Calculated properties

gaseous ZrClI, name: chloroiodozirconium by CCSD(T)//ωB97X-D3(BJ) (remark: not checked against measurements; probably a little low, as the bonds to iodine come out too short) => EA_v 1.51 eV
the aqueous cleavage of the Zr-N bond of Zr(OH)3-NH2 (a cluster model of the oxidised surface of a nitride of Zr) by F⁻, 3 further explicit waters, etchant at 1 mol/L, a path on which the metal first binds the new group by ωB97M-V/SMD//B3LYP-D4 (remark: this method missed its lab check; includes the metal's uptake of water; the metal may hold too few waters) => relative electronic energy of the pre-reactive complex (separated reactants set to zero) -151.7 kJ mol⁻¹, relative electronic energy of TS1 (Zr–F bond forming, separated reactants = 0) -117.6 kJ mol⁻¹, ΔE<sub>el</sub> of the intermediate vs. separated reactants (scissile bond intact, new non-aqua ligand on the metal) -174.9 kJ mol⁻¹, electronic energy of TS2 (Zr-N bond cleavage) relative to the separated reactants -142.8 kJ mol⁻¹, electronic energy ΔE of the product complex referenced to the free reactants -166.4 kJ mol⁻¹
amorphous Ta2O5 with 4.7 OH per nm², reaction O-[C5H13O2Si]* + Hf(NMe2)4 → O-Hf(NMe2)3* + [C5H13O2Si]NMe2 (Hf(NMe2)4 = tetrakis(dimethylamido)hafnium) at a full inhibitor layer of trimethoxy(propyl)silane (bound by Si(nPr)(OMe)3 + H* → SiC5H13O2* + CH4O; 1.6 per nm²), 1.27 nm² cell by ωB97M-V//r2SCAN+rVV10 (remark: not checked against measurements; one patch of a glass that a learned potential made; other bonds change too; the slab has a lower form) => reaction energy to the adsorbed products, relative to the separated reactants -1.02 eV
first intermediate in the aqueous cleavage of the Si-O bond of SiF3-OAs(OH)2 (a cluster model of arsenic-doped oxide) by F⁻, 3 further explicit waters, etchant at 1 mol/L, associative path; at this point: adduct by ωB97M-V/SMD//B3LYP-D4 => Wiberg bond order (WBO) of the silicon–oxygen bond to the leaving group 0.73, partial charge on the central Si from IAO population analysis 2.02 e, IAO charge on the leaving O -0.98 e
CsCl-type RhAl Σ13 (431)[-111] symmetric tilt grain boundary by RPBE (remark: not checked against measurements) => grain boundary energy per unit area 1.285 J/m²
the reaction Ru(EtCp)2* → Ru(cyclo[C(CHCH3)CHCHCHCH])(EtCp)* + H* on Ru(0001) precovered with 7.5 O per nm², 1.59 nm² cell by rev-vdW-DF2 (remark: this method missed its lab check on clean surfaces' barriers; the barrier may be too high, as the path starts above the reactants' lowest state; any barrier to entering the layer is left out) => transition-state energy referenced to the vapor-phase reactant -0.43 eV
Sr/Ti co-substituted wurtzite AlN with cation-site fractions of 8.33% Sr and 8.33% Ti, no applied stress, one SQS realization with cell contents Al<sub>40</sub>Sr<sub>4</sub>Ti<sub>4</sub>N<sub>48</sub> by r2SCAN+rVV10 (remark: the same calculation in HSE06 missed its lab check) => calculated E<sub>g</sub> (counting any defect levels) 1.87 eV
SiOCH, modeled as methylated amorphous SiO<sub>2</sub> with 2.8 Si-CH<sub>3</sub> and 1.4 OH per nm², reaction O-H* + TiBr4 → O-TiBr3* + HBr at a full inhibitor layer of (dimethylamino)trimethylsilane (bound by SiMe3(NMe2) + H* → SiC3H9* + C2H7N; 0.7 per nm²), supercell area of 1.45 nm² by optB88-vdW//r2SCAN+rVV10 (remark: not checked against measurements; one patch of a glass that a learned potential made; the slab may have a lower form) => TS energy relative to separated reactants 0.35 eV, activation barrier from the adsorbed state 1.04 eV, change in transition-state energy due to the inhibitor (inhibited − uninhibited, most favorable site on each) 0.51 eV, reaction energy to the adsorbed products, relative to the separated reactants -0.19 eV, ΔE<sub>rxn</sub> (separated reactants → separated products) 0.31 eV
SiH<sub>4</sub> on the bare copper (100) surface, coverage 0.99 per nm², reacted: split into SiH2 (on Cu) and 2 × H (on Cu), 2 Si-H bonds opened by r2SCAN+rVV10 (remark: this method missed its lab check; other products may be lower) => reactive adsorption energy from the gas (negative if exothermic) -0.91 eV
dissociation of adsorbed Ti(NH<sub>3</sub>)I<sub>4</sub> into adsorbed Ti(NH<sub>2</sub>)I<sub>4</sub> and H on the N/Ti-terminated TiN(100) surface by rev-vdW-DF2 (remark: this method missed its lab check) => E<sub>a</sub> from the adsorbed reactant 1.57 eV
pair of neutral Fe and Pd atoms in vacuum, zero of energy at infinitely separated atoms, lowest electronic state obtained by scalar-relativistic CCSD(T) (remark: not checked against measurements) => energy relative to the separated atoms at R = 0.7 Å 554.3 eV, energy relative to the separated atoms at R = 0.8 Å 317.5 eV, energy relative to the separated atoms at R = 0.9 Å 189.6 eV, energy relative to the separated atoms at R = 1 Å 116.2 eV, energy relative to the separated atoms at R = 1.1 Å 72.22 eV, energy relative to the separated atoms at R = 1.3 Å 28.25 eV
monoclinic hafnium(IV) oxide, chromium atom occupying a hafnium lattice site, charge -2, spin 2, about C1 symmetry, nucleus: Cr with 4 O at 1.98 to 2.13 Å, part of the defect and with the most spin by r2SCAN on HSE06 geometries (remark: not checked against measurements) => ⁵³Cr quadrupole coupling constant -10.8 MHz
indium monoarsenide, fluorine atom occupying an arsenic lattice site, defect charge +2, F in a relaxed off-site position, scattering by free carriers excluded, 1e20 defects per cm³, at 300 K within the RTA by r2SCAN + T-matrix and Boltzmann transport (remark: this method missed its lab check on dopants that give free carriers; the defect's scattering is probably a little low; the host's gap nearly or wholly closes in this functional; rough, as a distortion around the defect is nearly unstable) => frequency below which phonons carry 50% of the heat 0.72 THz, MFP at the 50% point of the phonon thermal conductivity accumulation function 220 nm
conversion of H<sub>2</sub>O and SiH(GeH<sub>3</sub>)<sub>3</sub> to Si(OH)(GeH<sub>3</sub>)<sub>3</sub> and H<sub>2</sub> in an aqueous medium, in pure water, 1 M undissociated molecules, continuum solvation only by ωB97M-V/C-PCM//B3LYP-D4 (remark: checked against only a few measurements) => free energy of reaction ΔG<sub>r</sub> (T = 25 °C) -46.9 kJ mol⁻¹
elemental silicon, manganese at a substitutional site, charge 0, spin 3/2, about C3v symmetry, nucleus: Si with 4 Si at 2.35 to 2.37 Å, 3.84 Å from the atom with the most spin, mean of 6 alike by PBEsol on HSE06 geometries (remark: may be spin-contaminated; the isotropic part lacks core polarization) => ²⁹Si isotropic hyperfine coupling constant -4.32 MHz, silicon-29 dipolar hyperfine coupling constant (A∥ − A<sub>iso</sub>)/2 0.15 MHz
vapor-phase conversion of Ru(CO)<sub>4</sub> into RuH(CH<sub>3</sub>)(CO)<sub>4</sub> via CH<sub>4</sub> oxidative addition by r2SCAN-D4//ωB97X-D3(BJ) (remark: the same calculation in ωB97M-V missed its lab check on transition metals' reaction enthalpies) => reaction enthalpy ΔH<sub>r</sub> (298 K) -20.4 kJ mol⁻¹
rs-Ga<sub>0.75</sub>Sc<sub>0.25</sub>N with 12.5 cation% In, no applied stress, one SQS realization with cell contents Ga<sub>30</sub>Sc<sub>12</sub>In<sub>6</sub>N<sub>48</sub> by r²SCAN (remark: not checked against measurements) => a-axis lattice parameter 4.360 Å
In-Zn-O in the amorphous phase (In:Zn at. ratio 1:3), O atom (bonded to 1 In and 3 Zn; 3.35 Å from the defect) at an O vacancy (charge 0; the missing O was bonded to 1 In and 3 Zn; nearest metals Zn at 1.6 Å, Zn at 1.8 Å, In at 1.9 Å, Zn at 3.1 Å and Zn at 3.2 Å) by r²SCAN (remark: such values missed their lab check; a learned potential made the glass; it may ionize in a larger cell) => ¹⁷O QCC (C_Q) 1.47 MHz, electric field gradient asymmetry parameter 0.80
HfO<sub>2</sub> in the tetragonal P42/nmc structure with Al replacing 12.5% of the cations, charge-balanced by vacancies on 3.12% of the O sites, coherent with the (111) plane of the polar phase at 0% biaxial strain, in its own most stable orientation, one SQS supercell (Hf<sub>28</sub>Al<sub>4</sub>O<sub>62</sub>) by GGA-PBEsol (remark: not checked against measurements; the tetragonal cell is distorted, and is tetragonal only on average) => ε<sub>∞</sub> (mean) 4.84
Al/Ta co-substituted Pca2₁ ZrO<sub>2</sub> (Al on 12.5% of cation sites, Ta on 12.5% of cation sites), fully relaxed, one Zr<sub>24</sub>Al<sub>4</sub>Ta<sub>4</sub>O<sub>64</sub> special quasirandom structure (SQS), single-domain, x_1 along the long axis and x_3 along P, with P referenced to fluorite by DFT-LDA (remark: not checked against measurements) => elastic stiffness coefficient c44 (Voigt notation) 60 GPa, elastic stiffness coefficient c55 (Voigt notation) 65 GPa, elastic stiffness coefficient c66 (Voigt notation) 103 GPa
aqueous conversion of [Cu(CHN4)(H2O)2] (T-shaped, singlet, ligand bound by 1 ring N) to [Cu(CHN4)(H2O)] (linear, singlet, ligand bound by 1 ring N), balanced by liquid water; ligand, in any protonation state: tetrazolate by PBE0-D3(BJ)/SMD//B3LYP-D4 with no outer waters (remark: not checked against measurements; a structure keeps a stray imaginary mode) => ΔG° at 25 °C -5.9 kJ mol⁻¹
adlayer of ScCp on Sc/Si-terminated ScSi(010) (axes c < a < b), A = 1.6 nm² by rev-vdW-DF2 (remark: lies above a mixture of thinner and denser layers in rev-vdW-DF2) => surface work function at 1.3 adsorbates/nm² 3.01 eV, surface work function at 1.9 adsorbates/nm² 3.01 eV
(Gd, Nb) co-doped monoclinic Hf<sub>0.5</sub>Zr<sub>0.5</sub>O<sub>2</sub> (P21/c) with 12.5% Gd and 12.5% Nb on the cation sites, no applied stress, one SQS realization with cell contents Hf<sub>12</sub>Zr<sub>12</sub>Gd<sub>4</sub>Nb<sub>4</sub>O<sub>64</sub> by r2SCAN+rVV10 => average Z*<sub>Born</sub>(Gd) 3.99 e, average Z*<sub>Born</sub>(Hf) 5.26 e, average Z*<sub>Born</sub>(Zr) 5.31 e, average Z*<sub>Born</sub>(Nb) 6.25 e, average Z*<sub>Born</sub>(O) -2.62 e
hexagonal wurtzite AlN, +3% biaxially strained (0001) film, concerted polarization flip through the flat-layered hexagonal structure by r2SCAN+rVV10 (remark: this method missed its lab check; real films switch at far lower fields) => homogeneous-switching coercive field from the path's steepest slope, forward 25.0 MV/cm, E<sub>c</sub>,int from the path's maximum slope, backward direction 24.9 MV/cm
Al(C<sub>2</sub>H<sub>5</sub>)Cl adsorbed on the Al-terminated (110) surface of γ-TiAl by rev-vdW-DF2 => shortest Al–Ti bond length between adsorbate and surface 2.66 Å, shortest Al(adsorbate)–Al(surface) bond length 2.87 Å, shortest Cl–Al bond length between adsorbate and surface 2.36 Å, internal Al-C bond length of the adsorbate 1.99 Å, longest C-H bond length in the adsorbate 1.11 Å, d_C–C of the adsorbed species 1.54 Å
fluorinated wurtzite ZnO(10-10) with 11.9 F/nm², reaction Zn* + 2 F* + HNMe2(g) → Zn vacancy + ZnF(NMe2)(g) + HF(g) at a top Zn atom (originally bonded to 4 F and 1 O), cell area 1.34 nm² by RPBE//r2SCAN+rVV10 (remark: r2SCAN+rVV10 missed its lab check on which materials etch; the surface is metastable, as it has a lower form) => overall ΔE per removed atom 2.02 eV
atomic Cl on the stepped Mo(321) surface, most favorable site, 1.8 Cl atoms nm⁻² by BEEF-vdW on rescaled rev-vdW-DF2 geometries (remark: the same calculation in rev-vdW-DF2 missed its lab check on pure metals) => adsorption energy (Cl taken from gaseous HCl minus ½ H2, negative if exothermic) -2.28 eV
4H-SiC (P63mc), V on C's site, 4H polytype, quasi-cubic (k) C site, neutral, 3 unpaired electrons, V relaxed off the site, like an interstitial beside a vacancy, averaged over directions by HSE06 (partly with r2SCAN force constants) + T-matrix and Boltzmann transport (remark: the same calculation in r2SCAN missed its lab check; leaves out scattering by the defect's spin or reorientation; rough, as it's largely extrapolated to long waves; from a small supercell, whose images affect the defect strongly) => phonon thermal conductivity at 300 K and a defect density of 1 × 10²¹ cm⁻³ 74.3 W m⁻¹ K⁻¹
interstitial O<sub>2</sub> in amorphous In-Zn-O (In:Zn = 2:1), site bordering a void, geometry at charge 0: spin-triplet O<sub>2</sub>, both O atoms without metal bonds by HSE06 (relaxed in HSE06) (remark: a learned potential made the glass; not checked against measurements, and a related check on crystals missed; one site in one model) => (0/-2) transition level below the conduction band 0.53 eV, (0/-1) acceptor level below the conduction band 0.83 eV, (-1/-2) double acceptor level below the conduction band 0.24 eV
β-Ga2O3 (C2/m) with W on 1.67% of the Ga sites (6.3×10²⁰ cm⁻³), periodic array of neutral dopants, site beside 6 O, at the undoped r2SCAN lattice, a competing form, site symmetry m by r²SCAN (remark: not checked against measurements) => energy relative to the preferred form with site symmetry m 0.86 eV, average first-shell distance around tungsten 2.034 Å, minimum nearest-neighbour distance of W 1.930 Å, max. W NN distance 2.135 Å, displacement Δr of W relative to the host lattice site 0.02 Å
amorphous In-Ga-Zn oxide (In:Ga:Zn = 3:1:2), In atom (bonded to 6 O; 3.71 Å from the defect) at interstitial H (charge -1; as a hydroxyl; nearest metals Ga at 2.3 Å, In at 2.7 Å, In at 2.7 Å, Zn at 3.1 Å and In at 3.2 Å) by r²SCAN (remark: not checked against measurements; a learned potential made the glass; metals trap two of the electrons, and in HSE06 such forms are almost never as stable as charge +1; includes a lasting rearrangement of the glass; without the cell's charged background, about 0.2 eV higher per unit of positive charge; with the core hole its sign may differ) => initial-state ΔBE(In 1s) vs. the In mean in the defect-free film -0.73 eV, ΔE<sub>B</sub>(In 1s, initial state) with respect to the same site in the defect-free cell -0.07 eV
bare RuAl(110), O atom (in C4O4W; bonded to C, and to Ru of the surface; O-C 1.22 Å, O-surface Ru 2.27 Å) of reacted W(CO)6 (split into C4O4W (on Al and Ru) and 2 × CO (on Ru)), coverage 1.00 per nm² by PBEsol ΔSCF on r2SCAN+rVV10 geometries (remark: its lab check passed, but had no case like this; other products may be lower) => binding energy of the O 1s photoemission line (zero at the Fermi level, calibrated using one measured line) 531.17 eV